DFT results

low-density amorphous structure of InGaZnO4 at 5.24 grams per cubic centimetre, O atom (bonded to 1 Ga and 2 Zn at 1.82 to 1.99 Å), melt-quench model no. 5, without defects by DFT-r2SCAN (remark: such values missed their lab check; a learned potential made the glass) → ¹⁷O quadrupole coupling constant (C_Q) 4.59 MHz, electric-field-gradient (EFG) asymmetry η 0.44